Calculated properties

Task: estimate the DFT-r2SCAN result for BaSr₂Ag₂ intermetallic (space group P2₁/m, #11).
Answer: barium electric field gradient (Vzz) 9.32 ×10²¹ V/m², ηQ(Ba) 0.20, size of the Ba NMR quadrupolar coupling CQ 53.2 MHz and frequency of the uppermost Ba NQR line 26.8 MHz

Q: What does r2SCAN+rVV10 give for V3MoSe8 (space group Pm)?
A: The molybdenum electric field gradient (Vzz) is -8.88 ×10²¹ V/m², the ηQ(Mo) is 0.55, the size of the Mo NMR quadrupolar coupling CQ is 4.72 MHz and the frequency of the uppermost Mo NQR line is 1.35 MHz.

Task: estimate the DFT-r2SCAN result for lanthanum aluminum germanide (La₈Al₂Ge) (space group C2/m, #12).
Answer: aluminum electric field gradient (Vzz) -1.26 ×10²¹ V/m², ηQ(Al) 0.27, size of the Al NMR quadrupolar coupling CQ 4.48 MHz, frequency of the uppermost Al NQR line 1.33 MHz, germanium electric field gradient (Vzz) 3.51 ×10²¹ V/m² and ηQ(Ge) 0.28

Q: What does r2SCAN+rVV10 give for Ba6Pd2Ga (space group Fmmm)?
A: The palladium electric field gradient (Vzz) is 2.92 ×10²¹ V/m², the ηQ(Pd) is 0.18, the size of the Pd NMR quadrupolar coupling CQ is 46.6 MHz and the frequency of the uppermost Pd NQR line is 13.9 MHz.

Q: What does DFT-r2SCAN give for LaAlSi2 (space group P-3m1)?
A: The lanthanum electric field gradient (Vzz) is -0.44 ×10²¹ V/m², the ηQ(La) is 0.00, the size of the La NMR quadrupolar coupling CQ is 2.17 MHz, the frequency of the uppermost La NQR line is 0.466 MHz, the aluminum electric field gradient (Vzz) is -0.11 ×10²¹ V/m² and the ηQ(Al) is 0.00.

Q: What does DFT-r2SCAN give for LaAu₃In₄ intermetallic (space group P4/mmm, #123)?
A: The lanthanum electric field gradient (Vzz) is 10.8 ×10²¹ V/m², the ηQ(La) is 0.00, the size of the La NMR quadrupolar coupling CQ is 53.9 MHz, the frequency of the uppermost La NQR line is 11.6 MHz, the indium electric field gradient (Vzz) is -2.40 ×10²¹ V/m² and the ηQ(In) is 0.30.

Q: What does r2SCAN+rVV10 give for Co(SCN)₂ (space group C2/m, #12)?
A: The cobalt electric field gradient (Vzz) is -12.5 ×10²¹ V/m², the ηQ(Co) is 0.96, the size of the Co NMR quadrupolar coupling CQ is 127 MHz, the frequency of the uppermost Co NQR line is 24.5 MHz, the carbon electric field gradient (Vzz) is -3.03 ×10²¹ V/m² and the ηQ(C) is 0.11.

Task: estimate the DFT-r2SCAN result for manganese iron zinc nitride (Mn₄FeZnN₂) (space group P-6m2, #187).
Answer: nitrogen electric field gradient (Vzz) -0.85 ×10²¹ V/m², ηQ(N) 0.13, size of the N NMR quadrupolar coupling CQ 0.418 MHz and frequency of the uppermost N NQR line 0.327 MHz